compound; symmetry; measured; functional; result
VO2; C2/m; VO2 (P21/c): density 4.65 g/cm³ (specific gravity); r2SCAN+U; "density 3.35 g/cm³; energy above competing phases 93 meV/atom"
hexagonal GePtY; P-6m2, no. 187; -; r²SCAN; formation energy -1.19 eV/atom